DFT results

formula	system	theory	remark	result
amorphous In-Ga-Zn oxide (In:Ga:Zn = 3:1:1)	In atom (bonded to 6 O at 2.05 to 2.46 Å), defect-free, quenched sample 5	LAK on r2SCAN geometries	such values missed their lab check, which had only other elements; a learned potential made the glass	¹¹⁵In quadrupole coupling C_Q (eQV_zz/h) -341 MHz
non-crystalline In-Ga oxide of metal composition In:Ga = 2:1	In atom (bonded to 4 O at 2.05 to 2.08 Å), defect-free quenched configuration #6	r2SCAN with semicore states	such values missed their lab check, which had only other elements; a learned potential made the glass	¹¹⁵In quadrupole coupling C_Q (eQV_zz/h) 171 MHz
non-crystalline In-Ga oxide of metal composition In:Ga = 3:1	In atom (bonded to 5 O; 3.38 Å from the defect) at an O vacancy holding two H (charge 0; as two H on metals; the missing O was bonded to 4 In; nearest metals In at 2.2 Å, In at 2.2 Å, In at 2.2 Å, In at 2.4 Å and In at 3.7 Å)	r2SCAN meta-GGA	such values missed their lab check, which had only other elements; a learned potential made the glass	¹¹⁵In quadrupole coupling C_Q (eQV_zz/h) 209 MHz; electric field gradient asymmetry parameter 0.48
non-crystalline In-Zn oxide of metal composition In:Zn = 5:1	In atom (bonded to 5 O at 2.07 to 2.21 Å), defect-free quenched configuration #7	LAK on r2SCAN geometries	such values missed their lab check, which had only other elements; a learned potential made the glass	¹¹⁵In quadrupole coupling C_Q (eQV_zz/h) 196 MHz